hydroxylated (101) face of α-cristobalite (SiO₂) bearing 4.9 Q³ silanols per nm², etch step (*O)3Si(OCH3) + H2O(g) → (*O)2Si(OCH3)(OH) + *OH (H2O breaking the Si-O back bond), simulation cell of 1.63 nm² by r2SCAN+rVV10 → equilibrium length of the product's new Si-O bond 1.61 angstrom, equilibrium length of the product's new O-H bond 0.97 angstrom